Calculated properties

* monoclinic La₂MoN₃ (C2/m): DFT (r2SCAN) density 7.22 g/cm³, cohesive energy 5.91 eV/atom, states at Fermi level 0.372 per eV per atom
* monoclinic MnSb₂Se₄ (C2/m): r²SCAN+rVV10 density 5.58 g/cm³, energy above competing phases -2 meV/atom, cohesive energy 3.31 eV/atom
* tetragonal Cd₃ZnTe₄ (I-42m): r²SCAN+rVV10 density 5.77 g/cm³, energy above competing phases 4 meV/atom, cohesive energy 2.48 eV/atom
* monoclinic RbSbS₃ (P2₁): r²SCAN+rVV10 density 3.43 g/cm³, energy above competing phases 40 meV/atom, cohesive energy 3.21 eV/atom
* orthorhombic CuIrO₄ (Cmmm): DFT (r2SCAN) density 8.65 g/cm³, energy above competing phases 20 meV/atom, cohesive energy 4.47 eV/atom, states at Fermi level 0.30 per eV per atom
* Ti5Ge2Si2 (Cmce): DFT (r2SCAN) density 5.13 g/cm³, energy above competing phases 25 meV/atom, cohesive energy 5.26 eV/atom, states at Fermi level 0.67 per eV per atom
* cubic In₃AlP₄ (P-43m): r²SCAN+rVV10 density 4.27 g/cm³, energy above competing phases 9 meV/atom, cohesive energy 3.68 eV/atom
* tetragonal CeAsO (I4/mmm): DFT (r2SCAN) density 6.48 g/cm³, energy above competing phases -13 meV/atom, cohesive energy 5.72 eV/atom, states at Fermi level 0.95 per eV per atom
* cubic PaTc₂Ga (Fm-3m): DFT (r2SCAN) density 12.14 g/cm³, energy above competing phases 102 meV/atom, cohesive energy 5.71 eV/atom, states at Fermi level 1.20 per eV per atom
* orthorhombic Nb₂PdSn (Immm): DFT (r2SCAN) density 9.67 g/cm³, energy above competing phases 15 meV/atom, cohesive energy 5.37 eV/atom, states at Fermi level 0.72 per eV per atom
* orthorhombic Tl₂TiO₃ (Pnma): r²SCAN+rVV10 density 7.50 g/cm³, energy above competing phases -33 meV/atom, cohesive energy 5.12 eV/atom
* orthorhombic MnFe₂ (Cmcm): DFT (r2SCAN) density 7.20 g/cm³, energy above competing phases 100 meV/atom, cohesive energy 4.09 eV/atom, states at Fermi level 0.29 per eV per atom